r²SCAN predicts that MgHgIn (P4mm) has a net magnetic moment μ of 0.00 μB/atom.
r²SCAN predicts that NaYNi2P2 (P63/mmc) has a net magnetic moment μ of 0.00 μB/atom.
r²SCAN predicts that K2MoAs2 (R-3) has a net magnetic moment μ of 0.00 μB/atom.
HSE06 gives Nb2Pt2GaAl (P-4m2) a net magnetic moment μ of 0.00 μB/atom.
r²SCAN gives NaTmHg4Tl2 (Amm2) (remark: 4f moments left out) a net magnetic moment μ of 0.00 μB/atom.
PBE gives AgLaOTe (P4/nmm) a net magnetic moment μ of 0.00 μB/atom.
r2SCAN+rVV10 predicts that Li2AuP (C2/c) has a net magnetic moment μ of 0.00 μB/atom.
HSE06+D3 predicts that SnSi (P63mc) has a net magnetic moment μ of 0.00 μB/atom.